Computed values

We ran DFT (PBE) on PbZn4Se5 (I4/mmm) (under 3 GPa pressure) and found that its lattice parameter a is 3.938 angstrom, its lattice parameter c is 26.87 angstrom, its ρ_calc is 6.882 g cm⁻³ and its average nearest-neighbor distance ⟨dNN⟩ is 2.602 angstrom.
We ran r2SCAN meta-GGA on NaBaNbBiO6 (F-43m) (at 16 GPa) and found that its lattice parameter a is 8.121 angstrom, its ρ_calc is 6.923 g cm⁻³, its average nearest-neighbor distance ⟨dNN⟩ is 2.141 angstrom, its min. Ba–1NN distance is 2.873 angstrom, its largest Ba–ligand distance in the first coordination shell is 2.873 angstrom and its relative volume variation is -8.677 %.